Calculated properties

HSE gives the Mo(C) defect in cubic diamond (C) (charge 0, spin 1, about Td symmetry, nucleus: C with 4 C at 1.50 to 1.56 Å, 2.59 Å from the atom with the most spin, mean of 12 alike) a smallest-magnitude principal value of the ¹³C hyperfine tensor of 19.1 MHz, an A(¹³C) principal value (second largest in magnitude) of 19.2 MHz, a ¹³C hyperfine tensor eigenvalue with the largest absolute value of 24.1 MHz and a core contribution to A_iso(¹³C) of -0.82 MHz.
HSE gives C on Si's site next to Si on C's site in 4H-SiC (space group P63mc) (4H polytype, charge +1, spin 1/2, on the hexagonal site of C and the quasi-cubic site of Si, about Cs symmetry, nucleus: C with 1 C at 1.65 Å and 3 Si at 1.90 to 1.96 Å, 2.71 Å from the atom with the most spin, mean of 2 alike) a smallest-magnitude principal value of the ¹³C hyperfine tensor of 2.36 MHz, an A(¹³C) principal value (second largest in magnitude) of 2.76 MHz, a ¹³C hyperfine tensor eigenvalue with the largest absolute value of 6.65 MHz and a core contribution to A_iso(¹³C) of -1.31 MHz.